Calculated properties

[r2SCAN-L] Au5In2 (space group Cccm): average DOS within approximately ±0.4 eV of the Fermi level = 0.314 states/eV per atom
[LDA] Sn3Si5C8 (space group P3m1), pressure: 0.5 GPa: average DOS within approximately ±0.4 eV of the Fermi level = 0.186 states/eV per atom
[BEEF-vdW] ScB12 (space group Fm-3m), pressure: 6 GPa: average DOS within approximately ±0.4 eV of the Fermi level = 0.080 states/eV per atom
[optB86b-vdW] TaCu6Al5 (space group Cmmm), under biaxial strain of +2.4% in the (001) plane, other dimensions fixed: average DOS within approximately ±0.4 eV of the Fermi level = 0.413 states/eV per atom
[LDA] CoNi3Si8 (space group Cmmm): average DOS within approximately ±0.4 eV of the Fermi level = 0.202 states/eV per atom
[SOGGA] orthorhombic CaVO3: average DOS within approximately ±0.4 eV of the Fermi level = 0.395 states/eV per atom, spin polarization near EF = 16.08 %, largest on-site spin moment = 0.265 Bohr magnetons
[r2SCAN] Sc6ZnS2 (space group P-62m), P-62m order with 67% unlike pairs: average DOS within approximately ±0.4 eV of the Fermi level = 0.931 states/eV per atom, energy difference ΔE with respect to the P-62m arrangement having 0% dissimilar-atom pairs = -26.47 meV atom⁻¹
[vdW-DF-cx] InGaAl4P2As4 (space group C2/m): average DOS within approximately ±0.4 eV of the Fermi level = 0.385 states/eV per atom